First-principles data

| Compound | Symmetry | System | Functional | Remark | Result |
|---|---|---|---|---|---|
| HCN on Ir(100) | - | - | rev-vdW-DF2 | - | change in zero-point energy upon adsorption 0.06 eV; total net Bader charge summed over the adsorbate atoms -0.62 e; ΔΦ upon adsorption (1 adsorbate per 1.19 nm²) -0.20 eV; wavenumber of the stiffest harmonic adsorbate mode 2978 1/cm |
| amorphous HfO2 with 6.7 F atoms/nm² | - | O atom (bonded to H and C, and to Hf of the surface; donating an H bond to O) of intact adsorbed acetylacetone (enol), coverage 0.84 per nm² | r²SCAN on r²SCAN+rVV10 geometries | one small patch, and a learned potential made the glass; the surface is metastable, as it has a lower form | O Bader charge (ground state) -1.24 e; Q_Bader of O (final state, incl. core-hole charge) -0.78 e; Bader electrons gained by the adsorbate upon core-hole creation (overestimates the charge transfer) 0.11 |
| ordered In0.25Al0.75As | P-43m | Na_i defect, an ordered alloy | HSE06 + a hydrogenic model with r²SCAN's band mass | a lower state may be missing; this method missed its lab check | (+/0) CTL above the VBM 2.10 eV; (+/0) CTL below the CBM 0.06 eV |
| single Ti adatom at a triangular-microfacet step edge (B step) on the (111) face of Pd | - | - | transition-state theory on r²SCAN+rVV10 with PBEsol's prefactor | this method missed its lab check on barriers; the adatom is metastable, as it's lower once it enters or rearranges the surface; the slab's magnetism may be an artefact; the prefactor is assumed, and may be tenfold off | k_ex,down per path (T = 25 °C) 1.7e+10 s⁻¹; k_ex,down per path (T = 100 °C) 5.1e+10 s⁻¹; k_ex,down per path (T = 250 °C) 1.8e+11 s⁻¹ |
| SrTiO3 glass | - | reaction Ti-O + HCl → Ti-Cl + H-O of one molecule with one Ti-O bond, at one 1.8 Å bond picked for a low transition state, with the attacked Ti bonded to 5 O, and the leaving O to 2 Ti and 1 Sr at angles of 95° and 143° to the bond | PBE0-D3(BJ) on r²SCAN+rVV10 geometries | a learned potential made the glass; the molecule falls apart with no barrier; the attacked bond doesn't fully break | calculated Γ-point band gap of the product supercell 5.52 eV |
| diamond cubic Si | Fd-3m | S on Si's site next to interstitial F, net spin 0 μB at charge +1 and 1 μB at charge 0 | HISS | it has rearranged away from the named sites; such barriers missed their lab check, and real ones can be far lower | electron capture barrier E_b (classical, CCD, initial charge state q = +1) 0.02 eV; activation barrier for capture of an electron at charge +1, Marcus model 0.01 eV |
| Si3H8* → SiH3SiHSiH3* + H* step on Co/Si-terminated CoSi(100) carrying 2.6 preadsorbed acetylacetonate (acac) ligands per nm² | - | 1.56 nm² cell, acac: acetylacetonate | r²SCAN+rVV10//rev-vdW-DF2 | the same calculation in rev-vdW-DF2 missed its lab check on clean surfaces' barriers; an adsorbate has partly split; it may split as it lands; the slab's lower magnetic state isn't used | E_TS − E_IS, with the adsorbed reactant as initial state 0.25 eV |
| reaction Co(tmeda)Cl2* → Co(CH3N(CH2)CH2CH2N(CH3)CH3)Cl2* + H* on Si-terminated CoSi2(111) precovered with 8.1 H per nm² | - | 1.49 nm² cell, tmeda: tetramethylethylenediamine | harmonic transition-state theory on rev-vdW-DF2 | this method missed its lab check on clean surfaces' barriers; an adsorbed state may be short-lived; it may split as it lands; the layer has a lower arrangement that the search missed; the barrier may be far too high, as the path may not begin at the reactant's lowest pose; may be too fast, as any rise to the separated fragments isn't counted | log10 of the forward rate constant in s⁻¹ at 200 °C -9.8; log10 of the forward rate constant in s⁻¹ at 300 °C -5.6; log10 of the forward rate constant in s⁻¹ at 400 °C -2.7 |
| H loss from adsorbed CCCHCC to give CCCCC* and H* on the Al/Co termination of CoAl(110) after preadsorption of 3.3 I atoms nm⁻² | - | 0.91 nm² cell | harmonic transition-state theory on rev-vdW-DF2 | this method missed its lab check on clean surfaces' barriers | log10 of the forward rate constant in s⁻¹ at 200 °C -8.1; log10 of the forward rate constant in s⁻¹ at 300 °C -4.3; log10 of the forward rate constant in s⁻¹ at 400 °C -1.5; log10 of the backward rate constant in site⁻¹ s⁻¹ at 300 °C and unit coverages -0.3 |
| ordered Hf0.5Zr0.5O2 | Pc | C_O-Sr_Hf associate, polar orthorhombic phase, Hf and Zr in alternate (001) planes, charge 0, on the O site with 2 Zr at 2.04 to 2.16 Å and 1 Hf at 2.13 Å, atom: Zr with 6 O at 2.03 to 2.29 Å and 1 C at 2.12 Å, 2.1 Å from the defect | r2SCAN | - | net Bader charge on Zr in the ground state 2.44 e; shift in the QTAIM atomic charge of Zr from its value in the defect-free crystal -0.23 e |
| gas-phase ligand-exchange reaction MoO2I2 + BCl3 → MoO2ClI + BCl2I | - | - | transition-state theory with Eckart tunneling on CCSD(T)//ωB97X-D3(BJ) | not checked against measurements; a lower saddle may exist; its basis overbinds saddles with such heavy atoms, so the barrier is probably too low | log10(k_∞/cm³ molecule⁻¹ s⁻¹) at 100 °C -23.3; log10(k_∞/cm³ molecule⁻¹ s⁻¹) at 200 °C -21.5; log10(k_∞/cm³ molecule⁻¹ s⁻¹) at 300 °C -20.3; log10(k_∞/cm³ molecule⁻¹ s⁻¹) at 400 °C -19.4 |
| W_Al at the CSL interface between Al3Sc(111) and wurtzite AlN(000-1) with N termination of the AlN | - | one solute atom per 1.16 nm², matched at 4:13 surface cells, rotated by 13.9°, AlN strained by 3.2% and 3.2% | RPBE | not checked against measurements; an idealized interface, with no sites tried inside the AlN | lowest segregation energy, referenced to a substitutional site in bulk Al3Sc (negative values favour segregation) -0.94 eV |
| wurtzite AlN | P63mc | Be on Al's site next to Ti on Al's site, charge +1, spin 1/2, about Cs symmetry, nucleus: N with 3 Al at 1.89 Å, with the most spin | HSE06 | - | a_iso(¹⁴N) 21.9 MHz; dipolar hyperfine coupling T of ¹⁴N (A∥ = A_iso + 2T) 35.4 MHz; C_Q(¹⁴N) 5.79 MHz; asymmetry parameter of the electric-field-gradient (EFG) tensor 0.00; atomic spin population (Voronoi partitioning) 0.769 electrons; PAW-sphere s spin population of the atom 0.018 electrons |
| chlorinated alpha-Al2O3(0001), terminal Cl at 5.1 per nm² and bridging OH at 5.1 per nm² | - | reaction O-H* + WF6 → O-WF5* + HF (first ligand exchange), 1.37 nm² cell | r²SCAN+rVV10 | not checked against measurements; includes a rearrangement of the surface | ΔE_ads of the pre-reaction complex (negative when bound) -0.55 eV |
| monoclinic zirconium(IV) oxide | - | Sn_Zr defect, net spin 1 μB at charge +1 and 0 μB at charge 0 | HISS | the host itself traps this carrier about as well; this method missed its lab check | (+/0) CTL above the VBM 0.78 eV; (+/0) CTL below the CBM 5.36 eV |
| a single V adatom on bare GaN(10-10) | - | - | HSE06//r²SCAN+rVV10 | the same calculation in r2SCAN+rVV10 missed its lab check on barriers; the adatom is metastable, as it's lower once it enters or rearranges the surface; assumes that the spin changes freely along the path; functionals disagree on its spin | lowest hopping diffusion barrier 0.359 eV; hopping barrier in the direction with the second-lowest diffusion barrier 1.867 eV |